DFT results

When an orthorhombic Zr2BN(001) slab [Cmcm] (t_film = 12.7 Å) is calculated with HISS (remark: doubtful: it includes the strain energy of another functional's geometry), the E_surf is 2.77 J m⁻².
When the (110) surface of Sr5N2Se2 [C2/m] (9.2 Å film) is calculated with r2SCAN+D4, the E_surf is 0.65 J m⁻².
When a neutral missing Au atom (v_Au) in tetragonal GaAu2MgBa [I-4m2] (25 atoms per supercell, pure elements as reference) is calculated with r²SCAN, the E_f is 1.50 eV.
We ran OFR2 on triclinic ordered Hf2NiAs0.5P0.5 [P-1] (remark: doubtful: it includes the strain energy of another functional's geometry) and found that its ΔE_mix vs. P21/m Hf2NiP and P21/m Hf2NiAs is 3.038 meV/atom.
When a free-standing 2D crystal of monoclinic Sb6S4Te5 [C2/m] (1 layer thick) is calculated with rev-vdW-DF2 (remark: doubtful: it includes the strain energy of another functional's geometry), the formation enthalpy is -0.12 eV atom⁻¹.
We ran r2SCAN+SOC on a neutral Hf vacancy in HfZrCGe [P-6m2] (32-atom cell) and found that its density of states N(E) averaged over approximately EF ± 0.4 eV is 0.297 states/eV per atom.
We ran rSCAN on monoclinic Al2In5NP6 [Cm] (remark: doubtful: it includes the strain energy of another functional's geometry) and found that its formation enthalpy is -0.40 eV atom⁻¹.
When the (110) surface of Sc2MoMn [P4mm] (6.4 Å film) is calculated with PBEsol, the electron work function is 3.61 eV.
We ran HSE06 on neutral antisite Ag on the In sublattice (Ag_In) in orthorhombic In2Ag3Au8 [Cmmm] (26 atoms per supercell, pure elements as reference) (remark: doubtful: it includes the strain energy of another functional's geometry) and found that its E_f is 0.72 eV.
We ran HSEsol on neutral antisite K on the In sublattice (K_In) in monoclinic InNaK2As2 [C2/c] (calculated in a cell of 24 atoms) (remark: doubtful) and found that its net spin magnetic moment per cell is 2 μ_B.
We ran LDA on a neutral missing O atom (Va_O) (site 5 of 6) in monoclinic VRb3CO8 [Cm] (26 atoms per supercell, pure elements as reference) (remark: doubtful: it includes the strain energy of another functional's geometry) and found that its E_f is 0.53 eV.
We ran optB88-vdW on a neutral W vacancy (8-fold site) in Ta3W2Mo [Pm] (36-atom cell, from the pure elements) (remark: doubtful: it includes the strain energy of another functional's geometry) and found that its E_f is 3.90 eV.
We ran PBEsol on triclinic NiCo3La4O10 [P-1] and found that its V/N is 12.1 Å3/atom.
When neutral antisite Rh on the Ge sublattice (Rh_Ge) in orthorhombic Rh5Ba2Ge4 [Fmmm] (calculated in a cell of 33 atoms) is calculated with revTPSS, the density of states N(E) averaged over approximately EF ± 0.4 eV is 0.446 states/eV per atom.
We ran MEAM (force field) on rhombohedral CuAg8 [R-3] and found that its V/N is 16.3 Å3/atom.
We ran r²SCAN on neutral antisite As on the Ir sublattice (As_Ir) in rhombohedral IrLaAs2 [R-3m] (calculated in a cell of 32 atoms) and found that its theoretical occupied-unoccupied gap is 0.000 eV.
We ran PBEsol on a neutral missing Ga atom (v_Ga) (next to 2 As, 1 P and 1 Sb) in monoclinic Ga6PAs4Sb [Pm] (24 atoms per supercell, pure elements as reference) (remark: doubtful) and found that its E_f is 2.41 eV.
When Mo4AsP7 [P1] is calculated with r²SCAN, the density of states N(E) averaged over approximately EF ± 0.4 eV is 0.167 states/eV per atom and the ΔE_mix vs. Cmc21 MoP2 and Cmc21 MoAs2 is -0.130 meV/atom.
When the (110) surface of Hf2FeIn [P4/mmm] (4.3 Å film) is calculated with PBEsol, the electron work function is 4.13 eV.
When an orthorhombic AgPtLa2Mg4(110) slab [Amm2] (t_film = 7.8 Å) is calculated with SCAN+rVV10, the theoretical band gap Eg is 0.00 eV.
When the (001) surface of monoclinic Y2O3 [C2/m] (5.6 Å film) is calculated with r2SCAN+rVV10, the E_surf is 2.21 J m⁻². When Y2O3 (monoclinic, C2/m) is measured, the mean surface energy is 2.78 J/m² (surface enthalpy).
We ran PBEsol on tetragonal Al3MoSc4 [I4/mmm] and found that its bulk modulus is 93 GPa.
We ran r2SCAN+D3(BJ) on neutral antisite Sb on the Te sublattice (Sb_Te) in rhombohedral Sb4Te2S [R-3m] (calculated in a cell of 28 atoms) and found that its mean outward NN displacement Δr around the defect is -0.124 Å and its largest displacement magnitude among host-lattice atoms is 0.162 Å.
We ran PBEsol on a monoclinic Sc6AsS5(010) slab [C2/m] (t_film = 11.0 Å) and found that its E_surf is 1.15 J m⁻².